r2SCAN+rVV10 gives polar orthorhombic (Pca21) ZrO2 with Y on 6.25% of the cation sites and compensating vacancies on 1.56% of the O sites ((111) film at +1% biaxial strain, one quasi-random Zr30Y2O63 cell, uniform polarization reversal with the polar and spacer layers swapping roles) a mean travel of the anions relative to the cations of 0.500 Å and an effective charge of an anion over its travel of -1.97 e.
HSE06 on r2SCAN geometries gives ZnO (P63mc) with Ge on 2.08% of the Zn sites (8.8×10²⁰ cm⁻³) (periodic array of neutral dopants, at the undoped r2SCAN lattice, no spin-orbit coupling) (remark: not checked against measurements) a Fermi level above the conduction band edge (undoped host with as many electrons in jellium) of 1.507 eV.
optB88-vdW//r2SCAN+rVV10 gives the reaction HfCpCl3 → HfCl3* + C5H5* (HfCpCl3 = trichloro(cyclopentadienyl)hafnium) at a full inhibitor layer of acetylacetone (enol) (bound by Hacac → C5H7O2* + ½ H2; 2.7 per nm²) on bare Cu(111) (1.48 nm² cell) (remark: not checked against measurements; includes a rearrangement of the surface; the inhibitors move aside, over an unknown barrier) a reaction energy (from the separated reactants to the adsorbed products) of -1.26 eV.
HSE06 ΔSCF on r2SCAN geometries gives a defect pair of a vacant O site and a vacant O site in tetragonal GeO2 (charge 0, atom: O with 2 Ge at 1.81 to 1.82 Å, 2.8 Å from the defect) (remark: such values missed their lab check) a core-level O 1s binding-energy shift (relative to the perfect crystal) of -1.13 eV.